GGA-PBEsol predicts that the band of the bend of OH bonded to two Hf (mixed with the Hf-O stretch of OH bonded to two Hf; the 5th highest in wavenumber of 5 such; one mode per cell) at the reacting site after the step (O)2HfCl2* + H2O → (O)2HfCl(OH)* + HCl (earlier: HfCl4 binds at O-H and loses Cl as HCl, then the grafted group loses Cl as HCl to another O-H) on hydroxylated monoclinic HfO2(-111), with 2.3 terminal OH and 2.3 bridging OH per nm² (1.3 nm² cell) (remark: not checked against measurements; the product may have lower forms) has an infrared intensity (per cell, field normal to the surface) of 13 km/mol. r2SCAN+rVV10 predicts that the band of the bend of SiH bonded to two Cl and Ge (the lower in wavenumber of 2 such; one mode per cell) at the reacting site after the step SiH2Cl2(g) → SiHCl2* + H* (at two bonded surface atoms (bare Ge and bare Ge)) on otherwise H-covered Si(110) (1.3 nm² cell) (remark: not checked against measurements; this method's intensities are noisy on Si and Ge, and weak ones by twofold or more; the product may have lower forms) has an infrared intensity (per cell, field normal to the surface) of 67 km/mol. r2SCAN+rVV10 gives the band of the rock of CH3 bonded to Si (the lower in wavenumber of 2 such; 2 modes per cell) on amorphous SiO2 with 4.1 Si-CH3 per nm² (cell area 1.5 nm²) (remark: not checked against measurements; one small patch, and a learned potential made the glass) an infrared intensity (per cell, field normal to the surface) of 1.4 km/mol. rev-vdW-DF2 gives the band of the symmetric N-H stretch of weakly hydrogen-bonded NH2 bonded to Al (3 modes per cell) at the reacting site after the step N-H* + HfCl4 → N-HfCl3* + HCl on (10-10) face of AlN whose topmost Al atoms each carry one NH2 and whose topmost N atoms each carry one H (cell area 0.9 nm²) (remark: not checked against measurements; the product may have lower forms) an infrared intensity (per cell, field normal to the surface) of 13 km/mol. GGA-PBEsol gives the band of the scissor of NH2 bonded to Hf and Si (the higher in wavenumber of 2 such; one mode per cell) at the reacting site after the step N-H* + Hf(OMe)4 → N-Hf(OMe)3* + MeOH on NH2/NH-terminated β-Si3N4(0001) (6.0 NH2 nm⁻², 6.0 NH nm⁻²) (cell area 1.5 nm²) (remark: not checked against measurements; the product may have lower forms; rough, from few k-points) an infrared intensity (per cell, summed over both in-plane directions) of 14 km/mol. GGA-PBEsol predicts that the band of the O-H stretch of OH bonded to two Al (the 2nd highest in wavenumber of 3 such; one mode per cell) on amorphous Al2O3 with 7.2 OH/nm² (cell area 1.1 nm²) (remark: not checked against measurements; one small patch, and a learned potential made the glass) has an infrared intensity (per cell, field normal to the surface) of 48 km/mol. GGA-PBEsol predicts that the band of the bend of OH bonded to Ge (the higher in wavenumber of 2 such; one mode per cell) at the reacting site after the step O-H* + HfCl4 → O-HfCl3* + HCl on Ge(100)-(2×1), with one OH and one H on each dimer, and every OH on the same side of the row (1.3 nm² cell) (remark: not checked against measurements; the product may have lower forms) has an infrared intensity (per cell, field normal to the surface) of 29 km/mol. GGA-PBEsol predicts that the band of the umbrella of CH3 bonded to N (mixed with the antisymmetric deformation of CH3 bonded to N; 7 modes per cell) at the reacting site after the step Hf(NMe2)4 → Hf(NMe2)3* + NMe2* on bare Ru(0001) (1.0 nm² cell) (remark: not checked against measurements; the product may have lower forms) has an infrared intensity (per cell, field normal to the surface) of 4.3 km/mol.